silicon-nitrogen-hydrogen glass (36 at.% Si, 34 at.% N and 30 at.% H, 2.530 g/cc)
functional: r2SCAN+rVV10
remark: a learned potential made the glass; this method failed its lab check; its conductivities tend to be low
Allen–Feldman thermal conductivity κ$_{AF}$ at T = 100 K: 0.388 W m⁻¹ K⁻¹
Allen–Feldman thermal conductivity κ$_{AF}$ at T = 150 K: 0.588 W m⁻¹ K⁻¹
Allen–Feldman thermal conductivity κ$_{AF}$ at T = 200 K: 0.740 W m⁻¹ K⁻¹
Allen–Feldman thermal conductivity κ$_{AF}$ at T = 250 K: 0.858 W m⁻¹ K⁻¹
Allen–Feldman thermal conductivity κ$_{AF}$ at T = 400 K: 1.08 W m⁻¹ K⁻¹
Allen–Feldman thermal conductivity κ$_{AF}$ at T = 500 K: 1.16 W m⁻¹ K⁻¹